Calculated properties

compound & space group & functional & calculated E$_{gap}$ [eV] \\
\hline
cubic ordered ZnSe$_{0.75}$S$_{0.25}$ & P-43m, No. 215 & PBEsol & 1.4 \\